In3Ga4N3As4 in R3m by PBEsol => ΔEf 0.02 eV atom⁻¹
Sr3Bi2S4Te2 in #166 by rVV10 => ΔEf -1.43 eV atom⁻¹
Cs2CaZn2S4 in #12 by LDA => ΔEf -1.56 eV atom⁻¹
UPTe in #129 by N12 => ΔEf -0.74 eV atom⁻¹
Ca4MgSe5 in #166 by MACE-MPA-0 (machine-learned potential) => ΔEf -1.87 eV atom⁻¹
Cu6Ge in #166 by r2SCAN => ΔEf 0.03 eV atom⁻¹
HfZrN2 in #187 by PBEsol+SOC (remark: doubtful: it includes the strain energy of another functional's geometry) => ΔEf -1.86 eV atom⁻¹
TaFeNi2 in #123 by PBEsol => ΔEf -0.27 eV atom⁻¹
Fe3Al2Si in #164 by SevenNet-l3i5 (machine-learned potential) => ΔEf -0.46 eV atom⁻¹
Sr2LuAsO6 in #12 by PBEsol => ΔEf -2.73 eV atom⁻¹
InAl3PBi3 in #25 by PET-OMAD-S (machine-learned potential) => ΔEf 0.00 eV atom⁻¹
LuCuAl4Ge2 in R-3m by PET-OMat-S (machine-learned potential) => ΔEf -0.32 eV atom⁻¹
V3Rh3Co2 in #71 by N12 (remark: doubtful: it includes the strain energy of another functional's geometry) => ΔEf -0.25 eV atom⁻¹
InGa4P5 in #8 by MACE-MPA-0 (machine-learned potential) => ΔEf -0.38 eV atom⁻¹
Pb7S5Se2 in #12 by MS-PBEl (remark: doubtful: it includes the strain energy of another functional's geometry) => ΔEf -0.46 eV atom⁻¹
MgZr3Ir2NiZn2 in #38 by SOGGA => ΔEf -0.54 eV atom⁻¹
TaCoPtAl in #216 by r2SCAN => ΔEf -0.55 eV atom⁻¹
CoGe in #194, initially wurtzite by RPA@r2SCAN => ΔEf 0.42 eV atom⁻¹
SnSTe in #6, Pm site ordering, fraction of unlike pairs = 43% by MACE-MPA-0 (machine-learned potential) (remark: doubtful: it includes the strain energy of another functional's geometry) => ΔEf -0.21 eV atom⁻¹
Co2NiAgAl4 in Pmm2 by PBEsol => ΔEf -0.43 eV atom⁻¹
BaAl2HfO6 in R-3 by RPA@r2SCAN => ΔEf -3.38 eV atom⁻¹
ReW2S6 in #8 by MACE-MPA-0 (machine-learned potential) (remark: doubtful: it includes the strain energy of another functional's geometry) => ΔEf -0.68 eV atom⁻¹
TiPdPb in #216 by HSE06 => ΔEf -0.43 eV atom⁻¹
NaAlS2 in #122 by MS0 => ΔEf -1.41 eV atom⁻¹